Calculated properties

4H-silicon carbide, C-site P adjacent to a vacancy on the C sublattice, on the hexagonal site of C and the quasi-cubic site of C, net spin 1 μB at charge +2 and 0 μB at charge +1, in a metastable form at charge +2 / DD-r²SCAN (remark: from an extrapolated curve; such barriers missed their lab check, and real ones can be far lower) / classical capture barrier from the configuration-coordinate curves (electron capture at charge +2): 2.25 eV